{"compound": "ordered Hg0.5Zn0.5Se0.5Te0.5", "space_group": "P3m1", "system": "neutral vacancy on the Se sublattice, supercell size: 36 atoms", "method": "r2SCAN", "avg. 1NN radial relaxation around the defect (+ outward, − inward) [Å]": -0.367, "maximum host-atom displacement [Å]": 0.745}
{"compound": "ordered In0.5Ga0.5P0.5Sb0.5", "space_group": "P3m1", "system": "neutral Sb on the P site, 36-atom supercell, -2.4% in-plane biaxial strain, (0001)-oriented in the ordered crystal's frame, pure-element reservoirs", "method": "LDA", "remark": "doubtful: it includes the strain energy of another functional's geometry", "defect formation enthalpy ΔHf [eV]": 0.25}